First-principles data

The reaction O-H* + Al(iBu)3 → O-Al(iBu)2* + isobutane (first ligand exchange) on (101) surface of α-cristobalite SiO₂ with 4.9 Q³ silanols per nm² (1.63 nm² cell) was studied in HSE06-D3(BJ)//r2SCAN+rVV10, where its computed gap of the thin slab with its surface states (before the step) equals 7.75 eV, its highest occupied level of the slab (before the step, relative to vacuum) equals -9.20 eV, its lowest unoccupied level of the slab (before the step, relative to vacuum) equals -1.44 eV, its computed gap of the thin slab with its surface states (at the transition state) equals 5.60 eV, its computed gap of the thin slab with its surface states (after the step, with any gaseous product gone) equals 5.39 eV and its highest occupied level of the slab (after the step, with any gaseous product gone, relative to vacuum) equals -6.70 eV.